DFT results

HSE06 on r²SCAN+rVV10 geometries gives the 180° domain wall on (100) in polar orthorhombic (Pca21) HfO2 (with the tetragonal pattern kept and the polar layers shifted by half a cell, strained across the polar axis by -1.5% along a and 0% along b) (remark: not checked against measurements) a wall energy of 448.7 mJ/m² and a coherent domain-wall motion barrier per step, with O kept in its cation tetrahedron of 5.4 mJ/m².